compound & case & method & remark & EA [eV] \\
\hline
MoTe2 & two-dimensional crystal, bilayer, one layer rotated by 180°, Te directly above Mo & rev-vdW-DF2 & - & 4.08 \\
GaSe & two-dimensional crystal, two monolayers in the same orientation, selenium above gallium & r2SCAN+D3(BJ) & - & 3.66 \\
InGaTe2 & sheet, two layers, parallel, Te over a hollow & PBE+D3(BJ) & doubtful & 3.97 \\
InAlO3 & two-dimensional crystal, bilayer, one layer rotated by 180°, O directly above Al & PBE+D3(BJ) & doubtful & 7.88 \\